HSE06+D3 run on C18H24N2O4 [P-1], external pressure of 1 GPa (remark: doubtful: two programs disagree under rVV10) finished: ΔV/V_0 = -6.511 %
DFT-PBEsol run on Fe6CN2 [P-31m], external pressure of 15 GPa finished: ΔV/V_0 = -5.332 %
DFT-HSE06 run on magnesium germanium arsenide [I-42d], external pressure of 0.5 GPa finished: ΔV/V_0 = -0.807 %
DFT-PBEsol run on diiron carbide [I4/mcm], external pressure of 8 GPa finished: ΔV/V_0 = -2.764 %
DFT-r2SCAN run on Ag2PbSnO4 [P-6m2], at 9 GPa finished: ΔV/V_0 = -7.643 %
DFT-r2SCAN run on CdGa4Bi4Se [R3m], external pressure of 2 GPa finished: ΔV/V_0 = -4.081 %
DFT-r2SCAN run on InGa6As6Sb [R3m], at 2 GPa finished: ΔV/V_0 = -2.834 %
DFT-r2SCAN run on layered lithium nickel oxide [R-3m], external pressure of 2 GPa finished: ΔV/V_0 = -1.353 %
HSE06+D3 run on rhombohedral sulfur, external pressure of 4 GPa finished: ΔV/V_0 = -23.82 %
DFT-PBEsol run on CoCuO4 [I4_1md], external pressure of 4 GPa finished: ΔV/V_0 = -1.878 %
DFT-r2SCAN run on Sc3RhCo2 [I4/mmm], at 4.5 GPa finished: ΔV/V_0 = -3.628 %
DFT-r2SCAN run on V5Mn4Cu [P4/mmm], external pressure of 3 GPa finished: ΔV/V_0 = -1.195 %
HSE06+D3 run on W3S2Se2Te2 [P3m1], external pressure of 1.5 GPa finished: ΔV/V_0 = -3.496 %
r2SCAN+D3(BJ) run on Ag2S3 [R-3m], external pressure of 2.5 GPa finished: ΔV/V_0 = -2.441 %
HSE06+D3 run on Lu2CCl2 [R-3m], external pressure of 1 GPa finished: ΔV/V_0 = -3.015 %
r2SCAN+D3(BJ) run on SnZnSe2 [P3m1], at 4 GPa finished: ΔV/V_0 = -9.908 %
DFT-r2SCAN run on TaNbC2 [P-6m2], external pressure of 5 GPa finished: ΔV/V_0 = -1.502 %
DFT-r2SCAN run on NiAu3In [I4mm], external pressure of 10 GPa finished: ΔV/V_0 = -6.083 %
HSE06+D3 run on MoCl6 [P-31m], external pressure of 0.5 GPa finished: ΔV/V_0 = -5.827 %
DFT-r2SCAN run on Ti3Ru2Fe [P4/mmm], external pressure of 6 GPa finished: ΔV/V_0 = -2.547 %
DFT-r2SCAN run on Ti6In2N [P-3m1], external pressure of 1.5 GPa finished: ΔV/V_0 = -1.150 %
DFT-r2SCAN run on Ru2NiCuAl2 [P4mm], external pressure of 5 GPa finished: ΔV/V_0 = -2.262 %
DFT-PBEsol run on PbPr2Sc2O7 [I4/mmm], external pressure of 6 GPa finished: ΔV/V_0 = -3.705 %
DFT-PBEsol run on Pd3Ni13 [P-6m2], external pressure of 10 GPa finished: ΔV/V_0 = -4.022 %
DFT-r2SCAN run on Ru6PtNi2 [P-3m1], at 1.5 GPa finished: ΔV/V_0 = -0.516 %
DFT-r2SCAN run on CaAuBi [P6_3/mmc], external pressure of 8 GPa finished: ΔV/V_0 = -13.20 %
HSE06+D3 run on Ga6Al2Se5S3 [P3m1], external pressure of 4 GPa finished: ΔV/V_0 = -10.23 %
DFT-HSE06 run on Pb2CdSnTe4 [R3m], external pressure of 1 GPa finished: ΔV/V_0 = -2.041 %
DFT-r2SCAN run on Ca3Ni8In [R3m], external pressure of 20 GPa finished: ΔV/V_0 = -12.28 %
DFT-HSE06 run on Ag2MgSiO4 [I-4], at 2 GPa finished: ΔV/V_0 = -1.776 %
DFT-HSE06 run on In3GaN4 [R-3m], at 5 GPa finished: ΔV/V_0 = -2.264 %
DFT-r2SCAN run on Ga3BP4 [I-42m], external pressure of 12 GPa finished: ΔV/V_0 = -9.169 %